Calculations on tetragonal ZnFe2Co (P4mm, #99) with GGA-PBEsol yield a DOS near E_F (about ±0.2 eV) of 0.981 states/eV per atom, a mean Fermi speed of 1.909 10⁵ m/s, a spin polarisation in the vicinity of the Fermi level of -53.49 % and a maximum site-projected spin moment of 2.521 Bohr magnetons.

With GGA-PBEsol, we obtain for InGa2Al2P5 (Imm2) (remark: doubtful: it relaxed to a cell whose proportions differ from the given one's by over 8%) a V/N of 21.2 A^3/atom.